r²SCAN+rVV10 gives the reaction [C2H5S]* + MoO2Cl2 → Cl* + [C2H5S]MoO2Cl at a full inhibitor layer of ethanethiol (bound by EtSH + OH* → C2H5S* + H2O; 4.5 per nm²) on amorphous Al2O3 film surface with an areal OH density of 7.2/nm² (A = 1.11 nm² per cell) (remark: one patch of a glass that a learned potential made; the slab has a lower form) a reacting Mo-S distance at the transition state of 2.38 Å, a reacting Cl-Al distance at the transition state of 2.34 Å, a reacting Mo-Cl distance at the transition state of 2.65 Å and a reacting S-Al distance at the transition state of 2.80 Å.
r²SCAN+rVV10 predicts that the reaction [C4H9S]* + Mo(MeCp)(CO)2(NO) → [C4H9S]Mo(MeCp)(CO)(NO)* + CO (Mo(MeCp)(CO)2(NO) = dicarbonyl(methylcyclopentadienyl)(nitrosyl)molybdenum) at a full inhibitor layer of butanethiol (bound by BuSH → C4H9S* + ½ H2; 5.6 per nm²), less one molecule per cell, on clean (100)-oriented TiN surface (A = 1.78 nm² per cell) (remark: an unconfirmed saddle; other bonds change too; the reference layer relaxed to a lower form) has a reacting Mo-S distance at the transition state of 2.57 Å and a reacting Mo-C distance at the transition state of 2.28 Å.
r²SCAN+rVV10 gives the reaction [C2H5S]* + Mo(CO)6 → [C2H5S]Mo(CO)5* + CO at a full inhibitor layer of ethanethiol (bound by EtSH → C2H5S* + ½ H2; 6.1 per nm²), less one molecule per cell, on bare W(110) (1.48 nm² cell) (remark: an unconfirmed saddle; other bonds change too) a reacting Mo-S distance at the transition state of 3.24 Å and a reacting Mo-C distance at the transition state of 2.99 Å.
r²SCAN+rVV10 gives the reaction [C4H9S]* + MoO2Cl2 → Cl* + [C4H9S]MoO2Cl at a full inhibitor layer of butanethiol (bound by BuSH + OH* → C4H9S* + H2O; 3.1 per nm²) on amorphous Ta2O5 film surface with an areal OH density of 4.7/nm² (A = 1.27 nm² per cell) (remark: an unconfirmed saddle; one patch of a glass that a learned potential made; the slab has a lower form) a reacting Mo-S distance at the transition state of 2.36 Å, a reacting Cl-Ta distance at the transition state of 3.09 Å, a reacting Mo-Cl distance at the transition state of 2.59 Å and a reacting S-Ta distance at the transition state of 3.13 Å.